## MgNiSi (P4/nmm)
r2SCAN results
unit-cell edge length a: 3.868 angstrom
lattice constant c: 5.975 angstrom

## SrPtO$_3$ (10-11) (R-3), 9.2 Å film
PBEsol results
surface energy σ: 1.04 J m⁻²

## HfZr$_2$ (10-11) (P6/mmm), 10.0 Å film
PET-OMAD-S (machine-learned potential) results
surface energy σ: 1.73 J m⁻²

## CsAg$_2$Br$_3$ (Cmcm), Br-site S ($\mathrm{S_{Br}}$) (4-fold site), 1 in 12
revTPSS results
total spin moment m$_s$ of the cell: 1 Bohr magnetons
largest local spin magnetic moment μ$_{spin}$: 0.246 Bohr magnetons

## LaPtAs (1 1 0) (I4$_1$md), 4.5 Å film
PBEsol results
mean density of states in a window of roughly ±0.2 eV centred on E$_F$: 0.666 states/eV per atom

## Ba$_2$Au$_7$Bi (P-4m2), Bi-site Sb ($\mathrm{Sb_{Bi}}$), 1 in 4
r2SCAN+rVV10 results
substitutional energy: -0.20 eV

## Y$_2$IrNi$_3$As$_4$ (P-4m2), neutral As on the Ni site ($\mathrm{As_{Ni}}$) (4-fold site), 30-atom cell, from the pure elements
r2SCAN results
energy of formation: 1.28 eV

## Lu$_3$Te$_2$SeH$_3$ (R32)
PET-OMAD-S (machine-learned potential) results
arithmetic mean of the Voigt and Reuss shear moduli: 40.34 GPa
VRH-averaged elastic modulus E: 100.3 GPa
highest Gamma-point phonon wavenumber of the calculated cell: 1065 cm-1
LuTeH–LuSeH mixing energy (P-6m2 endmembers as reference): 23.64 meV per atom
Voigt-Reuss-Hill Poisson ratio ν$_{VRH}$: 0.243
longitudinal wave speed c$_L$ in a polycrystal: 3.551 km s⁻¹